DFT results

r2SCAN+rVV10 predicts that the reaction Zn(CH3)2(g) → ZnCH3* + CH3* (dissociative adsorption; ZnCH3 goes to the Sb atom and CH3 to the Al atom) at two bonded surface atoms (bare Al and bare Sb) on AlSb(110) surface without adsorbates (1.61 nm² slab cell) has a Zn-Sb bond length of the newly formed bond in the product of 2.53 Å and a C-Al bond length of the newly formed bond in the product of 1.96 Å. DD-PBE0 on HSE06 geometries gives the vacancy-Ti pair (V_O–Ti_Hf) in hafnon (hafnium(IV) silicate) (charge -2, spin 1, about Cs symmetry, nucleus: O with 1 Si at 1.61 Å, 1 Hf at 2.17 Å and 1 Ti at 2.21 Å, 2.21 Å from the atom with the most spin, mean of 2 alike) an isotropic hyperfine interaction with the oxygen-17 nucleus of 2.24 MHz, a ¹⁷O anisotropic HFCC A_aniso (A∥ = A_iso + 2A_aniso) of -0.58 MHz, a quadrupolar coupling constant χ of oxygen-17 of -2.91 MHz and an atomic spin population (Voronoi partitioning) of 0.024 electrons. PBE0-D3(BJ)//ωB97X-D3(BJ) predicts that the product complex of the gas-phase ligand exchange Ru(C2H5)Cp(CO)2 + TiCl4 → RuCpCl(CO)2 + Ti(C2H5)Cl3 (multiplicity = 1) (remark: not checked against measurements) has an enthalpy relative to the separated reactants at 298 K of 15.9 kJ mol⁻¹. PBEsol ΔSCF on r2SCAN+rVV10 geometries gives a surface Ga atom (bonded to 3 O, and to N of the adsorbate; level with the adsorbate-free surface's top heavy atom; Ga-O 1.78 to 1.88 Å, Ga-adsorbate N 2.05 Å) beside reacted SiMe2(NMe2)2 (split into C4H12NSi (on Ga and O) and C2H6N (on Ga)) on bare β-Ga2O3(010) (coverage 0.73 per nm²) (remark: its lab check passed, but had no case like this; the surface is metastable, as it has a lower form; its calibration, in a metal, may not carry over; other products may be lower) a Ga 2p3/2 BE (vs. E_vac of the adsorbate-free surface, one-point calibration to experiment) of 1122.76 eV. RPBE//rev-vdW-DF2 predicts that C2H5 on Mo(110) with 5.3 preadsorbed Br atoms per nm² (simulation cell of 1.12 nm² in the surface plane) (remark: the same calculation in rev-vdW-DF2 missed its lab check on clean surfaces; the layer rearranges into a higher form than its reference, and a lower one may exist) has a formation energy with CH4(g) and H2(g) as reference states of 2.19 eV and a weakening of adsorption relative to the clean surface (positive if weaker) of 0.87 eV. r2SCAN+rVV10 gives the removal of one surface atom as WO2Cl2(g) on initially clean m-WO3(001) with an adsorbed HCl density of 2.8 × 10¹⁴ cm⁻² (lateral cell area of 1.08 nm²) (remark: not checked against measurements; an upper bound) an E_rem, lowest value among the sites found, any ligands sourced from the surface of 4.18 eV. r2SCAN on HSE06 geometries gives the Mo-Al pair (Mo_In–Al_In) in c-diindium trioxide (charge +1, spin 1, on the In site with 6 O at a mean 2.18 Å and the In site with 6 O at a mean 2.19 Å, about C1 symmetry, nucleus: O with 1 Mo at 2.01 Å, 1 Al at 2.15 Å and 2 In at 2.25 to 2.28 Å, 2.01 Å from the atom with the most spin) (remark: in a test radical the isotropic part was over 25% off the all-electron value) an isotropic hyperfine interaction with the oxygen-17 nucleus of -1.41 MHz and a ¹⁷O anisotropic HFCC A_aniso (A∥ = A_iso + 2A_aniso) of -3.20 MHz. DFT-r2SCAN predicts that antipolar orthorhombic (Pbca) ZrO2 with Sr on 3.12% of the cation sites and Nb on 6.25% of the cation sites (stress-free, one quasi-random Zr29Nb2SrO64 cell) (remark: not checked against measurements) has a relative energy with respect to the ferroelectric Pca2_1 phase of -10.3 meV per formula unit. DFT-r2SCAN predicts that the H-N pair (H_i–N_O) in rhombohedral lanthanum aluminium oxide in R-3c (minimum-energy configuration at every charge state) (remark: rough, as the host's stress is far from linear; the pair may not be bound; not checked against measurements) has a dε(0/-2)/dP, referenced to the VBM of 14 meV/GPa and a ∂(E_CBM − ε(0/-2))/∂P of -20 meV/GPa. DFT-HSE06 predicts that Mo on Zr's site in monoclinic ZrO2 in P21/c (charge -1, spin 3/2, about C1 symmetry, nucleus: O with 3 Zr at 2.13 to 2.26 Å and 1 Mo at 2.22 Å, 2.22 Å from the atom with the most spin) has a N_p↑ − N_p↓ in the atom's PAW sphere of 0.018 electrons. DFT-HSE06 gives orthorhombic Pca2_1 Hf0.5Zr0.5O2 with La and Gd on 6.25% and 6.25% of the cation sites and compensating V_O on 3.12% of the O sites (zero external stress, random alloy modelled by one Hf14Zr14La2Gd2O62 SQS) (remark: not checked against measurements) a bulk modulus K (VRH) of 190 GPa and a G_VRH of 87 GPa. LAK ΔSCF on r2SCAN geometries gives an O atom (neighbours Ga at 1.77 Å (which has 4 O), Ga at 1.85 Å (3 O), Zn at 2.20 Å (5 O); 3.14 Å from the defect) at an O vacancy (charge 0; the missing O was bonded to 2 Ga and 2 Zn; nearest metals Ga at 1.6 Å, Ga at 1.8 Å, Zn at 2.5 Å, Zn at 2.6 Å and Zn at 2.8 Å) in amorphous Ga-Zn oxide (Ga:Zn = 2:1) (remark: not checked against measurements; a learned potential made the glass) a core-electron binding energy shift ΔCEBE of O 1s from the O mean in the defect-free film of -1.02 eV.